First-principles data

formula	space group	system	theory	result
Sn2Rh	Fm-3m	Bi-on-Sn substitution, substituted fraction x = 1/16	r2SCAN+SOC	density of states within about 0.4 eV of the Fermi level 0.344 states/eV per atom
Zn3Cd3Te3SSe2	Cm	-	PBEsol	volume 27.2 Å³/atom